[hybrid DFT (HSE06)] BaPdCdGa (R3m, no. 160), +1% strain applied along the [0001] axis: electronic DOS in a window of about ±0.2 eV centered on the Fermi energy = 0.478 states/eV per atom, average Fermi velocity = 6.181 10⁵ m/s, ΔE vs. the undeformed cell = 0.465 meV atom⁻¹, uniaxial tensile stress (negative in compression) = 0.493 GPa
[DFT (r2SCAN)] V2In (I4/mmm, no. 139): electronic DOS in a window of about ±0.2 eV centered on the Fermi energy = 0.637 states/eV per atom, average Fermi velocity = 3.793 10⁵ m/s, Drude plasma energy ħω_p averaged over directions = 4.169 eV, in-plane Drude plasma frequency = 4.887 eV, free-carrier plasma energy in the c direction = 2.091 eV, ρ0λ averaged over transport directions = 12.25 10⁻¹⁶ Ω m²
[OFR2] Sc2NiAg (Fm-3m, no. 225): electronic DOS in a window of about ±0.2 eV centered on the Fermi energy = 0.743 states/eV per atom, average Fermi velocity = 4.951 10⁵ m/s
[DFT (r2SCAN)] In3Ga2P3Bi2 (R3m): electronic DOS in a window of about ±0.2 eV centered on the Fermi energy = 0.186 states/eV per atom, elastic modulus C11 = 57.21 GPa, elastic modulus C12 = 45.89 GPa, elastic modulus C13 = 5.12 GPa, elastic modulus C33 = 33.31 GPa, elastic modulus C44 = -9.02 GPa
[DFT (PBEsol)] MgAgSe2O6 (C2/m), +2.4% uniaxial strain along [100]: electronic DOS in a window of about ±0.2 eV centered on the Fermi energy = 0.228 states/eV per atom, ΔE vs. the undeformed cell = 0.644 meV atom⁻¹, uniaxial tensile stress (negative in compression) = 0.608 GPa
[DFT (PBEsol)] Nb3VCN2 (Immm, no. 71): electronic DOS in a window of about ±0.2 eV centered on the Fermi energy = 0.537 states/eV per atom, GH = 154.7 GPa, Hill-averaged Young's modulus = 391.9 GPa, ν_VRH = 0.267, isotropic aggregate VP = 7.926 km/s, transverse wave speed cT in a polycrystalline solid = 4.468 km/s
[AM05] La3FeSb (P4mm, no. 99): electronic DOS in a window of about ±0.2 eV centered on the Fermi energy = 0.829 states/eV per atom
[DFT (r2SCAN)] CaYPt2 (P4/mmm, no. 123), -0.75% strain applied along the [001] axis: electronic DOS in a window of about ±0.2 eV centered on the Fermi energy = 0.406 states/eV per atom, average Fermi velocity = 7.389 10⁵ m/s, ΔE vs. the undeformed cell = 0.234 meV atom⁻¹, uniaxial tensile stress (negative in compression) = -0.667 GPa
[DFT (r2SCAN)] CaScCu2Al2 (P-3m1, no. 164): electronic DOS in a window of about ±0.2 eV centered on the Fermi energy = 0.436 states/eV per atom, Drude plasma energy ħω_p averaged over directions = 4.355 eV, in-plane Drude plasma frequency = 4.643 eV, free-carrier plasma energy in the c direction = 3.712 eV, ρ0λ averaged over transport directions = 15.90 10⁻¹⁶ Ω m², ρλ figure of merit for basal-plane transport = 14.23 10⁻¹⁶ Ω m²
[rev-vdW-DF2] Y2ZrP3 (I4/mmm, no. 139), under biaxial strain of +0.5% in the (001) plane: electronic DOS in a window of about ±0.2 eV centered on the Fermi energy = 0.268 states/eV per atom, ΔE vs. the undeformed cell = 0.847 meV atom⁻¹, average of the two in-plane principal stresses (tension taken as positive) = 1.362 GPa
[HSE06+D3(BJ)] PtSeTe (C2/m, no. 12), +2.25% shear, axes [010] and [001]: electronic DOS in a window of about ±0.2 eV centered on the Fermi energy = 0.269 states/eV per atom, ΔE vs. the undeformed cell = 2.392 meV atom⁻¹, tangential stress = 1.588 GPa
[DFT (LDA)] SnSeTe (P-3m1, no. 164), under biaxial strain of -1.5% in the (0001) plane: electronic DOS in a window of about ±0.2 eV centered on the Fermi energy = 0.551 states/eV per atom, ΔE vs. the undeformed cell = 1.127 meV atom⁻¹, average of the two in-plane principal stresses (tension taken as positive) = -0.396 GPa
[LDA (VWN)] Mo3Al (Cmcm, no. 63), in the Ta3Al lattice (remark: doubtful: a control may not isolate what it is meant to, or may not be quite as described): electronic DOS in a window of about ±0.2 eV centered on the Fermi energy = 0.642 states/eV per atom
[DFT (r2SCAN)] Zn3Ag (Cmmm, no. 65): electronic DOS in a window of about ±0.2 eV centered on the Fermi energy = 0.239 states/eV per atom, average Fermi velocity = 11.30 10⁵ m/s
[TM] CaLa2YRu (P4/mmm): electronic DOS in a window of about ±0.2 eV centered on the Fermi energy = 1.085 states/eV per atom
[DFT (PBEsol)] SrZrPt2 (P4/mmm, no. 123): electronic DOS in a window of about ±0.2 eV centered on the Fermi energy = 0.598 states/eV per atom, GH = 39.58 GPa, Hill-averaged Young's modulus = 104.6 GPa, elastic modulus C11 = 157.8 GPa, elastic modulus C12 = 82.12 GPa, elastic modulus C13 = 59.08 GPa
[r2SCAN+rVV10] WTlOBr4 (C2/m), +1.6% biaxial strain in the (100) plane: electronic DOS in a window of about ±0.2 eV centered on the Fermi energy = 0.868 states/eV per atom, average of the two in-plane principal stresses (tension taken as positive) = 2.237 GPa
[hybrid DFT (HSE06)] ordered Sn0.375Ge0.625 (R3m, no. 160): electronic DOS in a window of about ±0.2 eV centered on the Fermi energy = 0.065 states/eV per atom
[DFT (PBEsol)] NiB4 (R-3m, no. 166), under biaxial strain of +1% in the (0001) plane: electronic DOS in a window of about ±0.2 eV centered on the Fermi energy = 0.180 states/eV per atom, ΔE vs. the undeformed cell = 1.877 meV atom⁻¹, average of the two in-plane principal stresses (tension taken as positive) = 4.116 GPa
[TPSS] AlB2-type zirconium diboride (P6/mmm, no. 191): electronic DOS in a window of about ±0.2 eV centered on the Fermi energy = 0.101 states/eV per atom
[DFT (r2SCAN)] platinum digermanide (PtGe2) (Fm-3m, no. 225), in the PtSn2 lattice: electronic DOS in a window of about ±0.2 eV centered on the Fermi energy = 0.490 states/eV per atom, average Fermi velocity = 7.506 10⁵ m/s
[DFT (PBEsol)] VFeCoGa (F-43m), +1.6% biaxial strain in the (001) plane: electronic DOS in a window of about ±0.2 eV centered on the Fermi energy = 0.783 states/eV per atom, average Fermi velocity = 1.536 10⁵ m/s, spin polarization P close to the Fermi level = 76.61 %, maximum local spin moment = 0.547 Bohr magnetons, ΔE vs. the undeformed cell = 2.672 meV atom⁻¹, average of the two in-plane principal stresses (tension taken as positive) = 2.809 GPa
[rVV10] TaMoSe2Te2 (P3m1), +0.8% biaxial strain in the (0001) plane: electronic DOS in a window of about ±0.2 eV centered on the Fermi energy = 0.534 states/eV per atom, ΔE vs. the undeformed cell = 1.493 meV atom⁻¹, average of the two in-plane principal stresses (tension taken as positive) = 1.206 GPa
[vdW-DF-cx] ordered Ba0.5Ca0.5Zn0.5Mg0.5 (F-43m, no. 216): electronic DOS in a window of about ±0.2 eV centered on the Fermi energy = 0.866 states/eV per atom, average Fermi velocity = 3.485 10⁵ m/s